DFT results

NiScAlS4 (P4/nmm); r2SCAN+rVV10; largest atomic moment: 1.17 μB; magnetisation: 0.00 T; size of the spin polarisation at Fermi level: 0.00 %; lead of parallel spins over the best other order: -228 meV per magnetic atom
BaCuFeO3 (Pc); r2SCAN+U; volume: 16.1 Å³ per atom
FeZrF6 (P-1); r2SCAN+U; bulk modulus: 9 GPa
Gd2Cr2O7 (I4_1/a), couplings: orders-hse06, transition: Curie, tesla: 5; classical Monte Carlo in a field (on HSE06's couplings and r2SCAN+U's moments); peak entropy change in 5 T: 6.1 J/(kg K); peak entropy change in 5 T per volume: 43 mJ/(cm³ K)